Simulation summary

Q: What does MACE-MPA-0 (machine-learned potential) give for HfNi3Zn4 [I4/mmm] (on the lattice of HfTi3Zn4) (remark: without LO-TO splitting)?
A: The top optical phonon is 186 cm⁻¹.

Task: estimate the MACE-MPA-0+D3(BJ) (machine-learned potential) result for PbZnBr2I2 [C2/m] (remark: without LO-TO splitting).
Answer: top optical phonon 141 cm⁻¹

Task: estimate the SevenNet-0 (machine-learned potential) result for isoferroplatinum (FePt3) (remark: not the ground state; without LO-TO splitting).
Answer: top optical phonon 138 cm⁻¹

Q: What does r²SCAN give for InAl5N6 [P31m] (remark: without LO-TO splitting)?
A: The top optical phonon is 775 cm⁻¹.

Q: What does GGA-PBEsol give for LiYTe2 [R-3m] (remark: without LO-TO splitting)?
A: The top optical phonon is 226 cm⁻¹.

Task: estimate the GGA-PBEsol result for Ba2SnPbO6 [C2/m] (+2% uniaxial strain along [100], other dimensions held) (remark: without LO-TO splitting).
Answer: top optical phonon 636 cm⁻¹

Q: What does r²SCAN give for BaHfAs2O8 [C2/m] (remark: without LO-TO splitting)?
A: The top optical phonon is 960 cm⁻¹.

Q: What does HSE give for AgCuGa2O4 [P-6m2] (remark: without LO-TO splitting)?
A: The top optical phonon is 744 cm⁻¹.